Computed values

| Formula | Symmetry | Method | Remark | Result |
|---|---|---|---|---|
| ordered SnTe0.5S1.5 | C2/m | r2SCAN+rVV10 | - | C44 40.0 GPa; C55 8.6 GPa; C66 8.3 GPa; C15 0.3 GPa; C25 -0.8 GPa; C35 1.1 GPa |
| HfV3B4 | Pmm2 | DFT-r2SCAN | - | V_zz at the Hf nucleus -1.00 ×10²¹ V/m²; EFG asymmetry parameter η at the Hf site 0.39; modulus of the hafnium nuclear quadrupole coupling e²Qq/h 81.6 MHz; highest Hf NQR frequency 17.2 MHz |
| NpO6Y2 | P42/mnm | DFT-r2SCAN | - | energy above the convex hull 0.0 meV/atom; E_coh per atom 6.85 eV/atom; mass per unit volume 6.44 g/cm3; formation enthalpy with spin-orbit coupling -3.585 eV/atom |
| Ca4In5Y | P4/mmm | DFT-r2SCAN | - | incompressibility 42 GPa |
| La2Pt4Si3Zn | P-4m2 | DFT-r2SCAN | - | average atomic basin volume of lanthanum from Bader analysis 20.2 Å3; average atomic basin volume of platinum from Bader analysis 23.2 Å3; average atomic basin volume of zinc from Bader analysis 12.4 Å3; average atomic basin volume of silicon from Bader analysis 13.0 Å3 |
| Nb3SnTa4 | P4/mmm | DFT-r2SCAN | - | imaginary part of the dielectric constant due to interband transitions at 3 eV 19; imaginary part of the dielectric constant due to interband transitions at 5 eV 16 |
| Au2BiSb | Pmmn | r2SCAN+rVV10 | metallic, and in good metals electrons carry most of the heat | Pugh's ratio B/G 4.56; speed of sound (longitudinal) 3.16 km s⁻¹; transverse sound velocity 1.30 km s⁻¹; average acoustic velocity 1.47 km s⁻¹; θ_D 152 K; minimum lattice thermal conductivity κ_min 0.38 W/mK |
| AsGeP | C2 | r2SCAN+rVV10 shifted to the HSE06 gap | - | RI at 589 nm (21° from the c axis) 3.36; index of refraction along b at a wavelength of 589 nm 3.37; n (λ = 589 nm, E at 41° to a) 3.68 |
| Sr2HfS4 | P21/m | r2SCAN+rVV10 | - | average Sr Bader charge 1.57 e; average Hf Bader charge 2.06 e; average S Bader charge -1.30 e |
| As4Ca2CuRh3 | P-4m2 | DFT-r2SCAN | - | ω_p 4.30 eV; r.m.s. Fermi speed 4.76 ×10⁵ m/s; ρ_0 × λ 13.4 ×10⁻¹⁶ Ω m²; minimum plasma frequency 2.86 eV; highest plasma frequency ω_p in any direction 4.86 eV; resistivity scaling figure of merit ρλ for the best axis 10.7 ×10⁻¹⁶ Ω m² |
| In2Se6Ta3 | P-6m2 | r2SCAN+rVV10 | - | calculated E_g^SOC 0.00 eV |
| Ag2Ba4Ir | C2/m | DFT-r2SCAN | - | volume 38.9 Å^3/atom |